Simulation summary

formula & symmetry & system & method & remark & result & experiment \\
\hline
Hf$_{4}$ZrS$_{5}$Se$_{5}$ & Cm, monoclinic & phosphorus dopant on a selenium site (PSe) (site 5 of 5), substituted fraction x = 1/10 & r2SCAN+D3(BJ) & - & substitution energy 2.40 eV & - \\
Fe$_{5}$Si (11$\bar{2}$0) & P$\bar{3}$m1, trigonal & 3.9-Å-thick slab & DFT-PBEsol & - & net moment 1.88 μB per atom & - \\
VCo$_{3}$ (0001) & P6$_{3}$/mmc, hexagonal & 18.0-Å-thick slab & DFT-PBEsol & doubtful & surface energy 3.01 J/m² & - \\
Ba$_{3}$Lu$_{2}$O$_{6}$ (101) & I4/mmm, tetragonal & 4.2-Å-thick slab & DFT-PBEsol & - & calculated band gap 2.60 eV & - \\
AuSb (11$\bar{2}$0) & R$\bar{3}$m, rhombohedral & 8.2-Å-thick slab & DFT (r2SCAN) & - & density of states within about 0.2 eV of the Fermi level 0.324 states/eV per atom & - \\
RhBiS$_{2}$ & R$\bar{3}$m, rhombohedral & neutral rhodium on the bismuth site (RhBi), cell size N$_{atoms}$ = 28 & DFT (r2SCAN) & - & density of states within about 0.4 eV of the Fermi level 0.203 states/eV per atom & - \\
NaScS$_{2}$ (11$\bar{2}$0) & R$\bar{3}$m, rhombohedral & 7.4-Å-thick slab & TM & doubtful: it includes the strain energy of another functional's geometry & surface energy 0.90 J/m² & - \\
La$_{5}$PtZn$_{4}$ (110) & P4/mmm, tetragonal & 10.5-Å-thick slab & DFT (r2SCAN) & - & density of states within about 0.2 eV of the Fermi level 0.798 states/eV per atom & - \\
Sr$_{4}$MgIn$_{3}$ & R$\bar{3}$m, rhombohedral & - & vdW-DF-C09 & - & density of states within about 0.4 eV of the Fermi level 0.622 states/eV per atom & - \\
ferroelectric LiNbO3 & R3c & - & DFT (r2SCAN) & - & lattice constant a 5.138 Å; lattice constant c 13.88 Å & a = 5.148, c = 13.863 Å (297 K) \\
calcium oxide (10$\bar{1}$0) & P6$_{3}$/mmc, hexagonal & 10.3-Å-thick slab & hybrid DFT (HSE06) & - & calculated band gap 3.72 eV & bulk CaO (rocksalt, Fm-3m): band gap 6.9 eV \\
TiNi4Al5 & P4/mmm & (110) surface, 8.1 Å film & DFT (r2SCAN) & - & calculated band gap 0.00 eV & - \\
clausthalite (lead selenide) & - & tantalum dopant on a lead site (TaPb), substituted fraction x = 1/16 & r2SCAN+rVV10 & doubtful: it includes the strain energy of another functional's geometry & substitution energy 2.60 eV & - \\
europium(II) iodide (001) & Pnma, orthorhombic & 8.2-Å-thick slab & hybrid DFT (HSE06) & - & largest spin moment on one atom 6.975 μB & - \\
In4P2AsSb & Pmm2 & Ge substituting for P (site 3 of 3), 1 in 8 & r2SCAN+D3(BJ)-ATM & doubtful & net spin moment of the cell 0.491 μB; largest spin moment on one atom 0.089 μB & - \\
ScIrGa (10$\bar{1}$0) & P$\bar{6}$2m, hexagonal & 6.1-Å-thick slab & DFT (r2SCAN) & - & work function 3.63 eV & - \\
TiCoSi & P21/m & (010) surface, 3.6 Å film & DFT-PBEsol & - & density of states within about 0.2 eV of the Fermi level 0.889 states/eV per atom; spin polarisation near the Fermi level 3.22 %; largest spin moment on one atom 0.496 μB & - \\
La2CuO4 & Cmce & Ir substituting for Cu, 1 in 4 & DFT-PBEsol & - & density of states within about 0.4 eV of the Fermi level 0.134 states/eV per atom & - \\
TaNbW$_{2}$Co$_{6}$Ni$_{6}$ & Imm2, orthorhombic & - & r2SCAN+rVV10 & doubtful: it includes the strain energy of another functional's geometry & energy of mixing from TaWCo3Ni3 and NbWCo3Ni3 in the Amm2 structure -0.021 meV/atom & - \\
Rb2Co2NiS4 & Fmmm & (110) surface, 7.3 Å film & vdW-DF2 & - & net moment 0.37 μB per atom & - \\
Co$_{4}$Pt$_{3}$ (100) & I4/mmm, tetragonal & 4.0-Å-thick slab & DFT (r2SCAN) & - & density of states within about 0.2 eV of the Fermi level 0.809 states/eV per atom; spin polarisation near the Fermi level -61.25 %; largest spin moment on one atom 2.181 μB & - \\
HfPd$_{4}$In$_{3}$ (100) & I4/mmm, tetragonal & 11.6-Å-thick slab & DFT (r2SCAN) & - & work function 4.50 eV & - \\
Pd$_{3}$Se (110) & Cmcm, orthorhombic & 9.1-Å-thick slab & DFT (r2SCAN) & - & surface energy 1.10 J/m² & - \\
Al$_{8}$C$_{3}$N$_{4}$ & R$\bar{3}$m, rhombohedral & manganese dopant on an aluminum site (MnAl) (next to 1 C and 3 N), substituted fraction x = 1/24 & r2SCAN+rVV10 & doubtful & net spin moment of the cell 3.86 μB & - \\
Ir3NiSi2 & P-4m2 & neutral Ni vacancy, 24-atom cell, from the pure elements & r2SCAN-L & doubtful: it includes the strain energy of another functional's geometry & defect formation energy 1.42 eV & - \\
RhCoZnAl (110) & F$\bar{4}$3m, cubic & 8.2-Å-thick slab & hybrid DFT (HSE06) & - & density of states within about 0.2 eV of the Fermi level 0.317 states/eV per atom; largest spin moment on one atom 1.887 μB & - \\
Ge$_{2}$Si (100) & P2$_{1}$, monoclinic & 11.7 Å thick hydrogen-passivated film & hybrid DFT (HSE06) & - & calculated smallest direct gap 1.769 eV; surface energy relative to the bulk and H2 molecules 0.269 J/m² & - \\
Mn$_{2}$Rh$_{6}$B (111) & Fm$\bar{3}$m, cubic & 17.9-Å-thick slab & DFT (r2SCAN) & - & calculated band gap 0.00 eV & - \\
SrCa$_{2}$Zn$_{2}$ (100) & Cmmm, orthorhombic & 4.4-Å-thick slab & rev-vdW-DF2 & - & work function 2.82 eV & - \\
Ba$_{2}$OHI & - & (100) surface slab, ca. 12 Å thick, in the ordered crystal's own setting & DFT (r2SCAN) & - & ionization potential 4.68 eV & - \\
BaBi$_{4}$O$_{6}$Br$_{2}$ & I4/mmm, tetragonal & - & HISS & doubtful & density of states within about 0.4 eV of the Fermi level 0.040 states/eV per atom & - \\
Pd$_{4}$Ni$_{2}$Ge$_{2}$Si & Amm2, orthorhombic & neutral silicon vacancy (VSi), cell size N$_{atoms}$ = 36 & DFT (r2SCAN) & - & mean outward shift of the defect site's first shell of neighbours -0.043 Å; largest shift of a host atom 0.177 Å & - \\